Calculated properties

## Re₂Sm₃O₉ (P1̄, No. 2)
r2SCAN results
density of states effective mass for electrons: 3.3 m_e
Nc at 300 K: 1.5e+20 cm^-3
energy separation to the next conduction band: 0.34 eV
hole eff. mass: 4.5 m_e
hole density-of-states effective mass: 4.8 m_e
effective density of states for holes at T = 300 K: 2.6e+20 cm^-3

## CuPd₆Ba₂P (R3̄m, No. 166)
r2SCAN results
Ba 5p electron count per atom (filled states): 6.0
occupied Ba 5p band centre relative to EF: -13.57 eV
Pd 4d electron count per atom (filled states): 9.4
occupied Pd 4d band centre relative to EF: -2.82 eV
Cu 3d electron count per atom (filled states): 9.8
occupied Cu 3d band centre relative to EF: -2.66 eV

## Pt₆Ni₂Ta (C2/m, No. 12)
r2SCAN results
K0: 257 GPa

## C₃H₅CdCl₃N₂ (C2/c, No. 15)
r2SCAN+rVV10 results
H 1s electron count per atom (filled states): 0.6
occupied H 1s band centre relative to the VBM: -7.08 eV
Cl 3p electron count per atom (filled states): 5.7
occupied Cl 3p band centre relative to the VBM: -1.25 eV

## Mn₄HfB₂ (Cmmm, No. 65)
r2SCAN results
largest sphere-integrated spin magnetic moment: 2.86 Bohr magnetons

## Zr₆SiBi₂ (P6̄2m, No. 189)
r2SCAN results
optical reflectivity R at 450 nm: 34 %
optical reflectivity R at 550 nm: 54 %
optical reflectivity R at 633 nm: 61 %
optical reflectivity R at 650 nm: 60 %

## Mg2Ni3Rh (P63/mmc)
r2SCAN results
Ni 3d projected DOS at the Fermi level (states/eV per Ni atom): 0.62
Rh 4d projected DOS at the Fermi level (states/eV per Rh atom): 0.56

## TiSc₂Li₃S₆ (C2/m, No. 12)
r2SCAN results
calculated minimum vertical gap between the valence and conduction bands: 0.32 eV